* T′-La2CuO4, uniaxial strain ∥ [100]: +1%: PBEsol (remark: doubtful) density of states N(E) averaged over approximately E_F ± 0.2 eV 0.137 states/eV per atom